Simulation summary

At the HSE06+D3(BJ) level, 1T-HfSe2 (space group P-3m1) (biaxially strained by -0.75% in the (0001) plane) shows a calculated energy band gap of 1.03 eV. When unstrained HfSe2 (P-3m1) is measured, the band gap is 1.13 eV. According to DFT-r2SCAN, GaAs (space group P42/mnm) has a formation enthalpy of -0.37 eV atom⁻¹. In experiments on GaAs (zincblende, F-43m), the formation enthalpy is -74 kJ/mol. At the vdW-DF3-opt1 level, YAlSn (space group P-6m2) shows a lowest optical-branch frequency at the BZ center (negative for an imaginary mode) of -55.10 1/cm. At the HSE06+D3(BJ) level, InGaSb2Se2Te4 (space group Pm) (remark: doubtful: it includes the strain energy of another functional's geometry) shows a formation enthalpy of -0.26 eV atom⁻¹. At the HSE06+D3 level, InSbS4 (space group P2/m) (uniaxially strained by -1% along [010]) shows a V/N of 23.2 Å^3/atom. According to DFT-PBEsol, LaLiSTe (space group R-3m) has a direction-averaged hole mass mh (harmonic mean) of 0.867 m₀, a VRH shear modulus G of 20.11 GPa, an E_Hill of 52.52 GPa, a second-order elastic constant C11 of 73.27 GPa and a second-order elastic constant C12 of 38.30 GPa. At the PET-MAD-S 1.6 (machine-learned potential) level, Y2ScInN4 (space group P4/mmm) (-1.5% biaxial strain in the (001) plane, other dimensions held) (remark: without LO-TO splitting) shows a maximum zone-center phonon frequency (no LO-TO splitting) of 495 1/cm. According to DFT-PBEsol, Na2LiInBr2Cl4 (space group P1) has a direction-averaged optical dielectric constant of 2.902 and a directionally averaged long-wavelength refractive index of 1.703. According to DFT-PBEsol, CdZnAl4O8 (space group F-43m) (remark: without LO-TO splitting) has a maximum zone-center phonon frequency (no LO-TO splitting) of 810 1/cm. At the PBE0 level, RhBr3 (space group C2/m) shows a calculated lowest direct band-gap energy E_dir of 3.374 eV. At the HSEsol level, CaZnGe (space group Cmcm) shows a near-Fermi-level density of states (DOS, window half-width ≈ 0.4 eV) of 0.171 states/eV per atom. At the N12 level, Mn3PdC (space group Pm-3m) (remark: not the ground state) shows a net magnetization of 1.59 μ_B/atom.